Calculated properties

ZrO2 (polar orthorhombic, No. 29) doped with Zn and Mo on 6.25% and 6.25% of the cation sites respectively, zero external stress, single Zr28Zn2Mo2O64 SQS cell, concerted ferroelectric switching via tetragonal geometry by r2SCAN+rVV10 (remark: this method missed its lab check; probably an upper bound; the tetragonal structure is distorted; real films switch at far lower fields) => intrinsic coercive field from the path's steepest slope (forward) 6.1 MV/cm, intrinsic coercive field from the path's steepest slope (backward) 5.6 MV/cm
gaseous YH(NEtMe)2⁺, doublet, rearranged, cation of: bis(ethylmethylamido)hydridoyttrium by ωB97X-D3(BJ) => shortest Y-H distance 1.965 Å, shortest Y-N distance 2.065 Å
the reaction Rh(acac)(cod)* → Rh(cod)* + acac* on Rh(111) precovered with 11.4 Al per nm², 1.57 nm² cell, acac: acetylacetonate, cod: 1,5-cyclooctadiene by harmonic transition-state theory on RPBE//rev-vdW-DF2 (remark: a bond is so stretched that an adsorbate may be little more than its pieces; the layer has a lower arrangement that the search missed; the search may have missed a lower arrangement of the layer; may be too fast, as any rise to the separated fragments isn't counted) => log10 of the forward rate constant in s⁻¹ (200 °C) 13.0, log10 of the forward rate constant in s⁻¹ (300 °C) 13.0, log10 of the forward rate constant in s⁻¹ (400 °C) 13.0
(32-53) twin grain boundary in WC-structured TaN by r2SCAN + Landauer transport (remark: this method missed its lab check on pure metals' clean boundaries; a lower structure may exist; sensitive to the cell, as the crystal has few channels) => specific resistance 44.9 fΩ m², mean electron reflection probability 59.1 %, Landauer conductance per area 0.01319 ×10¹⁵ S/m²
amorphous Ga-Zn-O with Ga:Zn = 5:1, O atom (bonded to 3 Ga at 1.91 to 2.09 Å), pristine, quenched model 8 by LAK on r2SCAN geometries (remark: such values missed their lab check; a learned potential made the glass) => quadrupole coupling C_Q of ¹⁷O 2.40 MHz
monoclinic HfO2 (P21/c), Mg on Hf's site next to Ti on Hf's site, net spin 0 μB at charge 0 and 1 μB at charge -1, in a metastable form at charge -1 by DFT (r2SCAN) (remark: one charge is never the lowest (negative U); one vibration describes it poorly; from an extrapolated curve; such values missed their lab check) => Huang Rhys factor (charge 0, from the geometry of charge -1) 30
one H2 molecule on free-standing monolayer 1H-MoSe2 with a single Se vacancy in the top face, split apart and chemisorbed by RPBE-D3(0) on r2SCAN+rVV10 geometries (remark: one such state, which may not be the lowest) => net spin moment 2 μB
F on O's site in amorphous In-Zn oxide (In:Zn = 1:5), at an O site originally bonded to Zn at 1.94 Å, Zn at 1.94 Å, Zn at 2.03 Å, Zn at 2.14 Å by DFT (r2SCAN) (remark: a learned potential made the glass; not checked against measurements; one site in one model) => Fermi level, counted upwards from the conduction band minimum, at which the ion takes two electrons and parts into a neutral O vacancy and a distant ion (charge +1) 0.94 eV